[DFT (r2SCAN)] cubic ordered Mg0.5Cd0.5In2O4 (#216): bulk elastic modulus = 147 GPa
[DFT (r2SCAN)] TiSe2, scandium-for-titanium substitution (Sc_Ti) in a sheet, 25% Sc doping: thickness between the outermost atoms = 3.103 Å, avg. dopant–NN distance (6 neighbors) = 2.658 Å, per-atom area change ΔA/A0 = 2.030 %
[DFT (PBE)] (11-20)-oriented trigonal Ge2SiC surface (#156), 7.0 Å thin film: theoretical electronic band gap = 0.27 eV
[HSE06@PBE] (11-20)-oriented CuPt-type In0.5Al0.5P surface, 4.0 Å thin film: theoretical electronic band gap = 2.74 eV; vs experimental value: In0.5Al0.5P (alloy, F-43m): smallest direct gap 2.61 eV (film, 6e+17 carriers per cm³, p-type cladding layer in laser structure, photoreflectance)
[DFT (PBEsol)] BaTeO4 (I41/a): ΔEf = -1.82 eV/atom
[DFT (PBEsol)] (110)-oriented orthorhombic NiCu3 surface (#47), 8.2 Å thin film: work function = 5.03 eV
[DFT (PBEsol)] SiSn (R-3m), (10-11) surface, 7.1 Å film, hydrogen-capped: slab thickness between the outermost non-H nuclei = 6.108 Å, shortest distance between non-H atoms = 2.353 Å
[RPBE] rhombohedral HfZrTiSe6 (#146), ultrathin sheet, thickness 1 layer (remark: doubtful: it includes the strain energy of another functional's geometry): ΔEf = -1.22 eV/atom
[DFT (PBE)] (11-20)-oriented trigonal ordered HgS0.5Se0.5 surface (#156), 4.3 Å thin film: E_vac − E_VBM = 5.40 eV
[DFT (PBEsol)] tetragonal ordered Zn0.4Cd0.6S0.8Te0.2 (#119), neutral zinc vacancy defect (v_Zn), 30 atoms/cell (remark: doubtful): net magnetic moment of the simulation cell (spin only) = 0.260 μ_B, largest local spin magnetic moment μ_spin = 0.030 μ_B
[DFT (PBEsol)] rhombohedral ordered InP0.6As0.4 (#160): unit-cell edge length a = 4.217 Å, unit-cell parameter c = 51.62 Å, crystal density = 5.118 g/cm3, mean distance to the closest neighbouring atom = 2.564 Å, minimum atomic pair distance r_min = 2.546 Å
[DFT (PBE)] spinel ZnIn2O4 (Fd-3m): theoretical electronic band gap = 1.37 eV